Q: What does r2SCAN+rVV10 give for the etch step F2(g) → F (on a further Ge) + F (on the site's neighbour Si and a further Ge), with the surface's Si-Ge parted (the first reaction of F2 near the Si-Si back bond of (*Si)2SiF2; once the site has reacted with 1 F2) on Si0.5Ge0.5(100)(2×1) with two F per dimer (one on each atom) (near the site: one Si that starts bonded to Si at 2.33, Ge at 2.39, Ge at 2.39 and Ge at 2.40 Å, 1.22 nm² cell) (remark: one random arrangement of the alloy)?
A: The scissile F–F bond length in the transition-state geometry is 1.43 Å.